Simulation summary

LaGdHf2O7 (space group Imma, no. 74)
functional: r2SCAN shifted to the HSE06 gap
photon energy at which the direct absorption coefficient reaches 1 μm⁻¹: 5.66 eV
computed absorption edge offset above Eg: 0.18 eV
photon energy at which the direct absorption coefficient reaches 10 μm⁻¹: 6.61 eV
linear absorption coefficient (direct transitions, 589 nm): 0.00 per μm
ideal solar cell efficiency for a 0.5 μm thick absorber with direct absorption only: 0.0 %

NH4AsO2 (space group P21/c)
functional: r2SCAN+rVV10 shifted to the HSE06 gap
photon energy at which the direct absorption coefficient reaches 1 μm⁻¹: 5.17 eV
computed absorption edge offset above Eg: 0.28 eV
photon energy at which the direct absorption coefficient reaches 10 μm⁻¹: 5.26 eV
linear absorption coefficient (direct transitions, 589 nm): 0.00 per μm
ideal solar cell efficiency for a 0.5 μm thick absorber with direct absorption only: 0.0 %

α-gadolinium molybdate
functional: r2SCAN shifted to the HSE06 gap
photon energy at which the direct absorption coefficient reaches 1 μm⁻¹: 4.83 eV
computed absorption edge offset above Eg: 0.13 eV
photon energy at which the direct absorption coefficient reaches 10 μm⁻¹: 4.98 eV
linear absorption coefficient (direct transitions, 589 nm): 0.00 per μm
ideal solar cell efficiency for a 0.5 μm thick absorber with direct absorption only: 0.0 %

BaMnFeF7 (space group C2/c, no. 15)
functional: r2SCAN+U shifted to the HSE06 gap
photon energy at which the direct absorption coefficient reaches 1 μm⁻¹: 2.81 eV
computed absorption edge offset above Eg: 0.00 eV
photon energy at which the direct absorption coefficient reaches 10 μm⁻¹: 3.35 eV
linear absorption coefficient (direct transitions, 589 nm): 0.00 per μm
ideal solar cell efficiency for a 0.5 μm thick absorber with direct absorption only: 4.4 %

In(SeO3)F (space group P-1, no. 2)
functional: r2SCAN shifted to the HSE06 gap
photon energy at which the direct absorption coefficient reaches 1 μm⁻¹: 4.89 eV
computed absorption edge offset above Eg: 0.32 eV
photon energy at which the direct absorption coefficient reaches 10 μm⁻¹: 5.84 eV
linear absorption coefficient (direct transitions, 589 nm): 0.00 per μm
ideal solar cell efficiency for a 0.5 μm thick absorber with direct absorption only: 0.0 %

RbPuGeS4 (space group P-1, no. 2)
functional: r2SCAN+rVV10 shifted to the HSE06 gap
photon energy at which the direct absorption coefficient reaches 1 μm⁻¹: 2.89 eV
computed absorption edge offset above Eg: 0.02 eV
photon energy at which the direct absorption coefficient reaches 10 μm⁻¹: 4.52 eV
linear absorption coefficient (direct transitions, 589 nm): 0.00 per μm
ideal solar cell efficiency for a 0.5 μm thick absorber with direct absorption only: 5.7 %

C8H12CdN8O4 (space group P21/c)
functional: r2SCAN+rVV10 shifted to the HSE06 gap
photon energy at which the direct absorption coefficient reaches 1 μm⁻¹: 4.44 eV
computed absorption edge offset above Eg: 0.40 eV
photon energy at which the direct absorption coefficient reaches 10 μm⁻¹: 4.44 eV
linear absorption coefficient (direct transitions, 589 nm): 0.00 per μm
ideal solar cell efficiency for a 0.5 μm thick absorber with direct absorption only: 0.0 %

C4H20FO4P (space group I41/a, no. 88)
functional: r2SCAN+rVV10 shifted to the HSE06 gap
photon energy at which the direct absorption coefficient reaches 1 μm⁻¹: 8.09 eV
computed absorption edge offset above Eg: 0.11 eV
photon energy at which the direct absorption coefficient reaches 10 μm⁻¹: 8.93 eV
linear absorption coefficient (direct transitions, 589 nm): 0.00 per μm
ideal solar cell efficiency for a 0.5 μm thick absorber with direct absorption only: 0.0 %

Ti2V2O7 (space group C2/m, no. 12)
functional: r2SCAN+U shifted to the HSE06 gap
photon energy at which the direct absorption coefficient reaches 1 μm⁻¹: 3.05 eV
computed absorption edge offset above Eg: 0.09 eV
photon energy at which the direct absorption coefficient reaches 10 μm⁻¹: 3.13 eV
linear absorption coefficient (direct transitions, 589 nm): 0.00 per μm
ideal solar cell efficiency for a 0.5 μm thick absorber with direct absorption only: 4.0 %

NaPuO(PO4) (space group C2/c)
functional: r2SCAN shifted to the HSE06 gap
photon energy at which the direct absorption coefficient reaches 1 μm⁻¹: 3.19 eV
computed absorption edge offset above Eg: 0.40 eV
photon energy at which the direct absorption coefficient reaches 10 μm⁻¹: 3.33 eV
linear absorption coefficient (direct transitions, 589 nm): 0.00 per μm
ideal solar cell efficiency for a 0.5 μm thick absorber with direct absorption only: 2.6 %

LaSc(AsO4)2 (space group P-3m1)
functional: r2SCAN shifted to the HSE06 gap
photon energy at which the direct absorption coefficient reaches 1 μm⁻¹: 6.17 eV
computed absorption edge offset above Eg: 0.51 eV
photon energy at which the direct absorption coefficient reaches 10 μm⁻¹: 6.32 eV
linear absorption coefficient (direct transitions, 589 nm): 0.00 per μm
ideal solar cell efficiency for a 0.5 μm thick absorber with direct absorption only: 0.0 %

Fr3K(SeO3)2 (space group P-3m1, no. 164)
functional: r2SCAN shifted to the HSE06 gap
photon energy at which the direct absorption coefficient reaches 1 μm⁻¹: 5.43 eV
computed absorption edge offset above Eg: 0.05 eV
photon energy at which the direct absorption coefficient reaches 10 μm⁻¹: 5.50 eV
linear absorption coefficient (direct transitions, 589 nm): 0.00 per μm
ideal solar cell efficiency for a 0.5 μm thick absorber with direct absorption only: 0.0 %

NpTaO5 (space group C2/c, no. 15)
functional: r2SCAN shifted to the HSE06 gap
photon energy at which the direct absorption coefficient reaches 1 μm⁻¹: 3.49 eV
computed absorption edge offset above Eg: 0.15 eV
photon energy at which the direct absorption coefficient reaches 10 μm⁻¹: 3.56 eV
linear absorption coefficient (direct transitions, 589 nm): 0.00 per μm
ideal solar cell efficiency for a 0.5 μm thick absorber with direct absorption only: 1.3 %

KZnAlF6 (space group Pnma)
functional: r2SCAN shifted to the HSE06 gap
photon energy at which the direct absorption coefficient reaches 1 μm⁻¹: 8.76 eV
computed absorption edge offset above Eg: 1.11 eV
photon energy at which the direct absorption coefficient reaches 10 μm⁻¹: 9.41 eV
linear absorption coefficient (direct transitions, 589 nm): 0.00 per μm
ideal solar cell efficiency for a 0.5 μm thick absorber with direct absorption only: 0.0 %

Pr2CoPtO6 (space group P21/c, no. 14)
functional: r2SCAN+U shifted to the HSE06 gap
remark: 4f levels left out
photon energy at which the direct absorption coefficient reaches 1 μm⁻¹: 3.64 eV
computed absorption edge offset above Eg: 0.35 eV
photon energy at which the direct absorption coefficient reaches 10 μm⁻¹: 3.84 eV
linear absorption coefficient (direct transitions, 589 nm): 0.00 per μm
ideal solar cell efficiency for a 0.5 μm thick absorber with direct absorption only: 0.8 %

C11H19N4O4P (space group P-1, no. 2)
functional: r2SCAN+rVV10 shifted to the HSE06 gap
photon energy at which the direct absorption coefficient reaches 1 μm⁻¹: 5.28 eV
computed absorption edge offset above Eg: 0.02 eV
photon energy at which the direct absorption coefficient reaches 10 μm⁻¹: 5.57 eV
linear absorption coefficient (direct transitions, 589 nm): 0.00 per μm
ideal solar cell efficiency for a 0.5 μm thick absorber with direct absorption only: 0.0 %